{"compound": "film of orthorhombic MgB7(011) on tetragonal Ba2PbO4(110)", "method": "r2SCAN+rVV10 with HSE06 band edges", "ΔE_v (MgB7 relative to Ba2PbO4) [eV]": 1.31, "ΔE_c (MgB7 relative to Ba2PbO4) [eV]": 1.05}
{"compound": "film of hexagonal ZnO(10-10) on orthorhombic Zn2SnO4(101) [spinel (111)]", "method": "r2SCAN+rVV10 with HSE06 band edges", "ΔE_v (ZnO relative to Zn2SnO4) [eV]": 0.767, "ΔE_c (ZnO relative to Zn2SnO4) [eV]": 0.473}
{"compound": "P41212 SiO2(100) on Pnma ScAlO3(100)", "method": "r2SCAN+rVV10 with HSE06 band edges", "ΔE_v (SiO2 relative to ScAlO3) [eV]": -1.73, "ΔE_c (SiO2 relative to ScAlO3) [eV]": -0.711}
{"compound": "film of orthorhombic SrHfO3(001) on cubic InP(110)", "method": "r2SCAN+rVV10 with HSE06 band edges", "ΔE_v (SrHfO3 relative to InP) [eV]": -3.19, "ΔE_c (SrHfO3 relative to InP) [eV]": 1.17}
{"compound": "film of monoclinic Ba2ZnO3(001) on SnSe(100) [Pnma]", "method": "r2SCAN+rVV10 with HSE06 band edges", "ΔE_v (Ba2ZnO3 relative to SnSe) [eV]": -2.17, "ΔE_c (Ba2ZnO3 relative to SnSe) [eV]": 1.31}
{"compound": "film of tetragonal BaMoO4(001) on tetragonal HfO2(001)", "method": "r2SCAN+rVV10 with HSE06 band edges", "ΔE_v (BaMoO4 relative to HfO2) [eV]": -0.359, "ΔE_c (BaMoO4 relative to HfO2) [eV]": -1.14}
{"compound": "film of cubic CaS(100) on cubic C(100)", "method": "r2SCAN+rVV10 with HSE06 band edges", "ΔE_v (CaS relative to C) [eV]": -1.04, "ΔE_c (CaS relative to C) [eV]": -2.95}
{"compound": "film of hexagonal CuScO2(11-20) on tetragonal BaTiO3(100)", "method": "r2SCAN+rVV10 with HSE06 band edges", "ΔE_v (CuScO2 relative to BaTiO3) [eV]": 1.35, "ΔE_c (CuScO2 relative to BaTiO3) [eV]": 1.72}
{"compound": "film of tetragonal AlInAs2(100) [zincblende (110)] on rhombohedral Ba3W2O9(01-12)", "method": "r2SCAN+rVV10 with HSE06 band edges", "ΔE_v (AlInAs2 relative to Ba3W2O9) [eV]": 3.54, "ΔE_c (AlInAs2 relative to Ba3W2O9) [eV]": 0.0159}
{"compound": "film of rhombohedral NaInS2(10-14) on tetragonal HgCdTe2(100) [zincblende (110)]", "method": "r2SCAN+rVV10 with HSE06 band edges", "ΔE_v (NaInS2 relative to HgCdTe2) [eV]": -1.20, "ΔE_c (NaInS2 relative to HgCdTe2) [eV]": 1.17}
{"compound": "P63/mmc BN(0001) on P-3m1 CaMg2N2(10-11), fit 3", "method": "r2SCAN+rVV10 with HSE06 band edges", "ΔE_v (BN relative to CaMg2N2) [eV]": -1.96, "ΔE_c (BN relative to CaMg2N2) [eV]": 0.247}
{"compound": "film of PuBr3-type DyCl3(001) on tetragonal BiOCl(001)", "method": "r2SCAN+rVV10 with HSE06 band edges", "remark": "4f levels left out", "ΔE_v (DyCl3 relative to BiOCl) [eV]": -0.499, "ΔE_c (DyCl3 relative to BiOCl) [eV]": 0.923}
{"compound": "film of cubic SrCl2(111) on hexagonal BaAgSb(0001)", "method": "r2SCAN+rVV10 with HSE06 band edges", "ΔE_v (SrCl2 relative to BaAgSb) [eV]": -5.58, "ΔE_c (SrCl2 relative to BaAgSb) [eV]": 0.708}
{"compound": "film of cubic BaO(100) on chalcopyrite CaGeN2(001)", "method": "r2SCAN+rVV10 with HSE06 band edges", "ΔE_v (BaO relative to CaGeN2) [eV]": -1.01, "ΔE_c (BaO relative to CaGeN2) [eV]": -1.79}
{"compound": "film of trigonal MgBr2(0001) on trigonal Se(10-10)", "method": "r2SCAN+rVV10 with HSE06 band edges", "ΔE_v (MgBr2 relative to Se) [eV]": -2.49, "ΔE_c (MgBr2 relative to Se) [eV]": 1.39}
{"compound": "film of cubic MgS(100) on monoclinic HfS3(001)", "method": "r2SCAN+rVV10 with HSE06 band edges", "ΔE_v (MgS relative to HfS3) [eV]": 0.843, "ΔE_c (MgS relative to HfS3) [eV]": 2.74}
{"compound": "Fm-3m CaF2(110) on I4/mmm BaO2(001)", "method": "r2SCAN+rVV10 with HSE06 band edges", "ΔE_v (CaF2 relative to BaO2) [eV]": -3.76, "ΔE_c (CaF2 relative to BaO2) [eV]": 1.87}
{"compound": "film of cubic AlP(110) on tetragonal CuAlS2(110), fit 2", "method": "r2SCAN+rVV10 with HSE06 band edges", "ΔE_v (AlP relative to CuAlS2) [eV]": 0.293, "ΔE_c (AlP relative to CuAlS2) [eV]": -0.578}
{"compound": "film of cubic CuBr(110) on γ-Bi2MoO6(100)", "method": "r2SCAN+rVV10 with HSE06 band edges", "ΔE_v (CuBr relative to Bi2MoO6) [eV]": 2.01, "ΔE_c (CuBr relative to Bi2MoO6) [eV]": 1.16}
{"compound": "film of trigonal MgI2(0001) on orthorhombic CsS(101)", "method": "r2SCAN+rVV10 with HSE06 band edges", "ΔE_v (MgI2 relative to CsS) [eV]": -3.10, "ΔE_c (MgI2 relative to CsS) [eV]": -1.66}
{"compound": "film of cubic AlP(110) on trigonal Cs2PtC2(10-10)", "method": "r2SCAN+rVV10 with HSE06 band edges", "ΔE_v (AlP relative to Cs2PtC2) [eV]": -1.92, "ΔE_c (AlP relative to Cs2PtC2) [eV]": -1.17}
{"compound": "film of cubic ZnSe(110) on γ-Bi2MoO6(120), fit 3", "method": "r2SCAN+rVV10 with HSE06 band edges", "ΔE_v (ZnSe relative to Bi2MoO6) [eV]": 1.64, "ΔE_c (ZnSe relative to Bi2MoO6) [eV]": 0.932}
{"compound": "film of α-Mg3Sb2(10-11) on SnSe(100) [Pnma]", "method": "r2SCAN+rVV10 with HSE06 band edges", "ΔE_v (Mg3Sb2 relative to SnSe) [eV]": 0.891, "ΔE_c (Mg3Sb2 relative to SnSe) [eV]": 0.426}
{"compound": "film of rock-salt LiF(100) on cubic NaCl(100), fit 2", "method": "r2SCAN+rVV10 with HSE06 band edges", "ΔE_v (LiF relative to NaCl) [eV]": -2.12, "ΔE_c (LiF relative to NaCl) [eV]": 3.05}
{"compound": "film of trigonal MgCl2(0001) on rhombohedral CsICl2(11-20), fit 3", "method": "r2SCAN+rVV10 with HSE06 band edges", "ΔE_v (MgCl2 relative to CsICl2) [eV]": -2.52, "ΔE_c (MgCl2 relative to CsICl2) [eV]": 1.27}
{"compound": "Fm-3m NaI(100) on P-4m2 HgCdTe2(001) [zincblende (100)]", "method": "r2SCAN+rVV10 with HSE06 band edges", "ΔE_v (NaI relative to HgCdTe2) [eV]": -1.34, "ΔE_c (NaI relative to HgCdTe2) [eV]": 2.70}
{"compound": "film of hexagonal CdS(10-10) on rhombohedral SrCN2(11-20)", "method": "r2SCAN+rVV10 with HSE06 band edges", "ΔE_v (CdS relative to SrCN2) [eV]": -0.191, "ΔE_c (CdS relative to SrCN2) [eV]": -2.41}
{"compound": "film of tetragonal PbClF(001) on hexagonal perovskite Ba5Nb4O15(0001)", "method": "r2SCAN+rVV10 with HSE06 band edges", "ΔE_v (PbClF relative to Ba5Nb4O15) [eV]": -1.81, "ΔE_c (PbClF relative to Ba5Nb4O15) [eV]": -1.63}
{"compound": "film of cubic KCl(100) on cubic CsPbF3(100)", "method": "r2SCAN+rVV10 with HSE06 band edges", "ΔE_v (KCl relative to CsPbF3) [eV]": -2.40, "ΔE_c (KCl relative to CsPbF3) [eV]": 1.43}
{"compound": "Fm-3m SrF2(110) on P4/nmm BiOBr(001)", "method": "r2SCAN+rVV10 with HSE06 band edges", "ΔE_v (SrF2 relative to BiOBr) [eV]": -0.894, "ΔE_c (SrF2 relative to BiOBr) [eV]": 5.38}
{"compound": "film of rhombohedral Al2O3(01-12) on tetragonal SnO2(100), fit 2", "method": "r2SCAN+rVV10 with HSE06 band edges", "ΔE_v (Al2O3 relative to SnO2) [eV]": -0.715, "ΔE_c (Al2O3 relative to SnO2) [eV]": 4.63}
{"compound": "film of TiO2(100) [P4_2/mnm] on cubic BaS(100)", "method": "r2SCAN+rVV10 with HSE06 band edges", "ΔE_v (TiO2 relative to BaS) [eV]": -2.36, "ΔE_c (TiO2 relative to BaS) [eV]": -2.05}